DFT results

| Crystal | Space group | System | Theory | Remark | Result | experiment |
|---|---|---|---|---|---|---|
| Cs$_{2}$O$_{10}$Sr$_{2}$Ta$_{2}$Ti | Fmm2 | - | r2SCAN, for its lowest face | - | surface energy 0.07 J/m²; ionisation energy of the face 2.75 eV | - |
| ZnV2O4 | Fd-3m | - | r²SCAN | the magnetic order is undecided | magnetic moment 0.00 μB/atom | - |
| NaTaPd6 | Pmmn | - | r²SCAN | - | magnetic moment 0.00 μB/atom | - |
| O$_{9}$V$_{2}$Zn$_{4}$ | P2$_{1}$ | - | HSE06 | - | calculated least direct gap 4.27 eV; density 4.60 g/cm³; energy above competing phases 17 meV/atom | - |
| Hf2MnIr | Fm-3m | compare: mixture | RPBE | - | volume in RPBE 17.05 Å³ per atom; formation energy in RPBE -0.605 eV per atom | - |
| digallium tritelluride | Fd$\bar{3}$ | - | r2SCAN+rVV10 | - | formation energy -0.25 eV/atom | Ga2Te3 (α, F-43m): formation enthalpy = -239 kJ/mol |
| ordered Cs$_{0.5}$Rb$_{0.5}$InS$_{2}$ | C2/c | - | r²SCAN | - | density 3.81 g/cm³; energy above competing phases 3 meV/atom; cohesive energy 3.43 eV/atom | - |
| Ra2MgH2S2 | I4/mmm | - | HSE06 | - | volume 23.2 Å³/atom | - |
| Mo$_{4}$Si$_{7}$ | P$\bar{4}$c2 | - | r²SCAN | - | magnetic moment 0.00 μB/atom | - |
| B$_{2}$N$_{2}$SnZr$_{4}$ | R3m | (0001) slab | r²SCAN | - | surface energy 1.92 J/m2 | - |
| Cs4MgCd5Te2S6 | P21 | start: r²SCAN | G₀W₀@r2SCAN | - | least direct gap by G0W0 from r2SCAN 3.57 eV; excess of the least direct gap over the band gap by G0W0 from r2SCAN 0.00 eV | - |
| Ba$_{7}$Ca$_{8}$O$_{32}$Pd | P1 | spin polarisation off | PBE0 | - | density 4.38 g/cm³ | - |
| KSi$_{2}$ | P$\bar{3}$m1 | (0001) slab | r²SCAN | - | surface energy 0.47 J/m2 | - |
| F$_{31}$Ge$_{16}$Rh | P1 | - | r2SCAN+D4 | - | calculated least direct gap 2.12 eV | - |
| Co2NbAl | Cmcm | - | r²SCAN | - | magnetic moment 0.50 μB/atom | Co2NbAl (Fm-3m): saturation moment per atom = 0.338 μB (at 4.2 or 5 K) |
| W3GaSi5 | C2 | - | r²SCAN | - | mean energy of a set of vacancies 1.44 eV | - |
| CoRe$_{5}$Zr$_{3}$ | R$\bar{3}$ | - | r²SCAN | - | volume 16.8 Å³/atom | - |
| LiLa2S3 | P-3m1 | (0001) surface | r²SCAN | - | surface energy 0.30 J/m2 | - |
| AlCs$_{6}$F$_{18}$In$_{5}$ | P$\bar{3}$m1 | - | HSE06 | - | calculated band gap 3.93 eV | - |
| HfGeO4 | I41/a | - | HSE06 | - | magnetic moment 0.00 μB/atom | - |
| CaLi$_{8}$ | I4/mmm | (001) slab | r²SCAN | - | work function 2.94 eV | - |
| Co$_{2}$NiSi | Cmcm | - | r²SCAN | - | density 7.99 g/cm³; energy above competing phases 68 meV/atom; cohesive energy 4.94 eV/atom; states at Fermi level 0.68 per eV per atom | - |
| Se$_{6}$SiW$_{2}$ | Aem2 | - | r²SCAN | - | formation energy -0.57 eV/atom | - |
| CoScSi | P4/nmm | elements: metals | r²SCAN | - | energy of the cheapest swap of two unlike atoms 2.78 eV | - |
| MgNiIr | Cmcm | - | r²SCAN | - | formation energy -0.31 eV/atom | - |
| Ge$_{3}$Ru$_{4}$ | I$\bar{4}$3d | (310) slab | r²SCAN | perhaps lowered by a distortion | surface energy 0.86 J/m2 | - |
| CsAg2Se2 | I4/mmm | slab: large | r²SCAN | −0.96 eV on another face | adsorption energy of COOH by r2SCAN -1.30 eV | - |
| Ge$_{4}$Hf$_{2}$ScSe$_{12}$V | C2 | - | r2SCAN+rVV10 | - | volume 24.4 Å³/atom | - |
| Li2ZrO3 | Cmcm | - | r²SCAN | - | bulk modulus 118 GPa | - |
| rock-salt hafnium monocarbide | - | dilute-limit Tc incorporation | r²SCAN | - | heat of solution of Tc on Hf's site 1.30 eV; heat of solution of Tc on Hf's site at saturation 1.43 eV; change of volume by one atom of Tc on Hf's site -6.1 Å³; binding energy of Tc on Hf's site with a vacancy 0.90 eV | - |
| CsCuSe$_{3}$Sn | Cmcm | - | r2SCAN+rVV10 | - | bulk modulus 31 GPa | - |
| ordered Cs$_{0.5}$Li$_{0.5}$AlTeS | C2/m | - | r2SCAN+rVV10 | - | mean surface energy of the equilibrium shape 0.21 J/m²; share of the equilibrium shape on its main form of face 32 %; flatness of the equilibrium shape 1.68; elongation of the equilibrium shape 1.9; sphericity of the equilibrium shape 0.77; formation energy of a 5 nm particle -1.104 eV per atom | - |